Computed values

- ZrNiSi2 (zirconium nickel silicide) in Cmcm, (001) facet, film thickness 9.6 Å: DFT (LDA) (remark: doubtful: it includes the strain energy of another functional's geometry) surface energy 1.83 J/m2
- VWTaC3 (vanadium tungsten tantalum carbide) in P3m1, (11-20) facet, film thickness 7.6 Å: DFT (PBEsol) surface energy 3.20 J/m2
- (100) CdK2GeO4 surface in I-4, film thickness 11.8 Å: DFT (LDA) (remark: doubtful: it includes the strain energy of another functional's geometry) surface energy 0.58 J/m2
- NbRu5Si4 (niobium ruthenium silicide) in P4/mmm, (110) facet, film thickness 8.2 Å: DFT (r2SCAN) surface energy 2.10 J/m2
- Ca-Y-Zn compound Ca2YZn3 in P4/mmm, (110) facet, film thickness 5.0 Å: hybrid DFT (HSE06) (remark: doubtful: it includes the strain energy of another functional's geometry) surface energy 0.79 J/m2
- Pd-Cu compound Pd5Cu4 in I4/mmm, (101) facet, film thickness 10.1 Å: HSE03 (remark: doubtful: it includes the strain energy of another functional's geometry) surface energy 1.52 J/m2
- BiAs3 in R-3m, (0001) surface, 3.7 Å film: PET-OMAD-S (machine-learned potential) surface energy 0.19 J/m2
- (101) tetragonal CdAg2I4 surface in I-42m, film thickness 11.3 Å: DFT (r2SCAN) surface energy 0.11 J/m2
- Ba4In2O (barium indium oxide) in I4_1/amd, (001) facet, film thickness 15.2 Å: DFT (PBEsol) surface energy 0.54 J/m2
- (11-20) ordered Mg0.2Cd0.8Se0.4Te0.6 surface in R3m, film thickness 4.5 Å: hybrid DFT (HSE06) surface energy 0.22 J/m2
- In4GaP2As3 in C2, (100) surface, 14.0 Å film: HISS (remark: doubtful: it includes the strain energy of another functional's geometry) surface energy 1.05 J/m2
- Fe-Ir-Pd compound FeIr2Pd in R3m, (11-20) facet, film thickness 4.0 Å: DFT (PBEsol) surface energy 2.79 J/m2
- BaOsF6 (barium osmium fluoride) in R-3m, (11-20) facet, film thickness 7.5 Å: r2SCAN+rVV10 (remark: doubtful: it includes the strain energy of another functional's geometry) surface energy 0.37 J/m2
- MgS in P42/mnm, (100) surface, 10.2 Å film: hybrid DFT (HSE06) surface energy 0.44 J/m2
- Ti6SnSb2 in P-62m, (10-10) surface, 6.2 Å film: DFT (LDA) (remark: doubtful: it includes the strain energy of another functional's geometry) surface energy 1.79 J/m2
- BaO4 (barium oxide) in C2/c, (100) facet, film thickness 4.9 Å: mBEEF (remark: doubtful: it includes the strain energy of another functional's geometry) surface energy 0.29 J/m2
- Mn-Pt-Al compound MnPt2Al4 in R-3m, (0001) facet, film thickness 13.5 Å: DFT (r2SCAN) (remark: doubtful) surface energy 1.58 J/m2
- W-Ni-Zn compound WNi3Zn2 in P4/mmm, (101) facet, film thickness 10.3 Å: DFT (PBEsol) surface energy 2.51 J/m2
- Pt3S2Se2Te2 in C2/m, (001) surface, 17.4 Å film: hybrid DFT (HSE06) (remark: doubtful: it includes the strain energy of another functional's geometry) surface energy 0.83 J/m2
- Nb-Pt-Ni compound NbPt6Ni2 in C2/m, (100) facet, film thickness 11.0 Å: vdW-DF3-opt2 (remark: doubtful: it includes the strain energy of another functional's geometry) surface energy 2.14 J/m2
- FrInO2 in I-42d, (110) surface, 11.2 Å film: DFT (PBEsol) surface energy 0.70 J/m2
- MgZrO3 (magnesium zirconium oxide) in R-3, (10-11) facet, film thickness 8.8 Å: DFT (LDA) (remark: doubtful: it includes the strain energy of another functional's geometry) surface energy 1.63 J/m2
- MgSc2Fe in P4/mmm, (110) surface, 8.8 Å film: HSEsol (remark: doubtful: it includes the strain energy of another functional's geometry) surface energy 1.81 J/m2
- (100) MgLiBN2 surface in I-4m2, film thickness 7.6 Å: DFT (r2SCAN) surface energy 0.77 J/m2